First-principles data

[DFT (PBEsol)] Ca₂PdH₄ (I4/mmm, no. 139): Debye temperature derived from elastic moduli = 423.2 K
[DFT (r2SCAN)] HfSeCl₂ (R3m, no. 160) (remark: doubtful: the cell is unstable against strain in DFT): elastic constant C11 = 92.36 GPa, elastic constant C12 = 112.0 GPa, elastic constant C13 = 22.97 GPa, elastic constant C33 = 118.6 GPa, elastic constant C44 = 27.09 GPa